elementary step CNH* + * → NH* + C* on Ru(10-15) | harmonic transition-state theory on rev-vdW-DF2 (remark: this method missed its lab check on barriers) | log10 of the forward rate constant in s⁻¹ (200 °C): 1.8 | log10 of the forward rate constant in s⁻¹ (300 °C): 3.8 | log10 of the forward rate constant in s⁻¹ (400 °C): 5.2 | log10 of the backward rate constant in s⁻¹ (300 °C, per site at unit coverages): 3.5